Calculated properties

At the DFT-HSE06 level, cubic Ag1 Cl6 Cs2 Ir1 (110) [Fm-3m] (7.1 Å film) shows a calculated bandgap energy of 2.21 eV.
According to MACE-MPA-0 (machine-learned potential), Bi substituting for Cr in C15 NbCr2 [Fd-3m] (1 in 16) has an energy of substitution of 1.61 eV.
According to DFT (LDA), orthorhombic In2 S2 Se2 Zn1 [Cmm2] has a directional harmonic mean hole mass ⟨1/m_h*⟩⁻¹ of 0.284 m_e and an E_mix (ref. ZnIn2Se4 and ZnIn2S4, both P-42m) of 2.157 meV per atom.
According to r²SCAN+rVV10, a neutral V_O center (site 1 of 3) in monoclinic Mn1 O6 Sr2 W1 [P21/c] (40-atom cell, from the pure elements) (remark: not the ground state) has a formation enthalpy of 5.95 eV.
According to DFT-HSE06, monoclinic Ag4 Al3 Cu1 (110) [P2/m] (4.9 Å film) (remark: doubtful: it includes the strain energy of another functional's geometry) has a γ_surf of 0.73 J/m2.
According to DFT-PBEsol, hexagonal Pd1 Pt1 (11-20) [P-6m2] (6.8 Å film) has an E_vac − E_F of 4.95 eV.
According to DFT-HSE06, the (100) surface of RbBa2TaO5 [Immm] (8.1 Å film) has a calculated smallest direct gap of 3.454 eV.
According to N12, a Bi_V center in Cr3Si-type V3Ni (1 in 24) has an electronic density of states near the Fermi level (within about 0.4 eV) of 1.316 states/eV per atom.
At the DFT-PBEsol level, monoclinic La1 Mo1 O4 [C2/c] shows a mean atomic volume of 13.3 A^3/atom.
At the HISS level, monoclinic potassium tantalate (110) [C2/c] (7.8 Å film) shows an E_vac − E_VBM of 6.75 eV.
According to DFT-PBEsol, hexagonal Ag6 Ca1 La2 (10-10) [P6/mmm] (7.1 Å film) has a γ_surf of 1.10 J/m2.
At the DFT-r2SCAN level, orthorhombic Ag7 Co1 [Fmmm] shows an electronic density of states near the Fermi level (within about 0.4 eV) of 0.292 states/eV per atom, a spin polarization near the Fermi level of -10.75 % and a largest local spin magnetic moment μ_spin of 1.991 μB.